Calculated properties

a-(In$_2$O$_3$)$_{0.724}$(WO$_3$)$_{0.276}$
functional: r²SCAN with HSE06's shift
remark: a learned potential made the glass
calculated Tauc band gap: 3.03 eV
refractive index at a wavelength of 633 nm: 2.116